| Formula | System | Functional | Remark | Result |
|---|---|---|---|---|
| amorphous In-Ga-Zn oxide (In:Ga:Zn = 2:2:1) | In atom (bonded to 5 O at 2.12 to 2.26 Å), defect-free, quenched sample 2 | r²SCAN | such values missed their lab check, which had only other elements; a learned potential made the glass | ¹¹⁵In quadrupole coupling C_Q (eQV_zz/h) 231 MHz; asymmetry parameter η of the electric field gradient tensor 0.07 |
| gaseous Sn(OMe)⁺ | singlet, cation of: methoxotin | ωB97X-D3(BJ) | - | interatomic distance d(Sn-O) 1.856 Å |